Task: estimate the GFN1-xTB (tight binding) result for Ge3Ga2Si31 [Fmm2] (far pair).
Answer: interaction energy of the pair (negative for attraction) -0.094 eV

Q: What does r2SCAN meta-GGA give for Ga2AlN2As [P3m1]?
A: The density of states within about 0.4 eV of the Fermi level is 0.102 states/eV per atom.